Simulation summary

Task: estimate the r²SCAN result for RbLiPuO₃ (P2₁/m).
Answer: Li–O nearest-neighbor distance 1.90 Å, Pu–O nearest-neighbor distance 2.12 Å and Rb–O nearest-neighbor distance 2.98 Å

Task: estimate the r²SCAN result for GdNi₂Ga₃ (P6/mmm).
Answer: Ni–Ga nearest-neighbor distance 2.49 Å and Gd–Ni nearest-neighbor distance 3.01 Å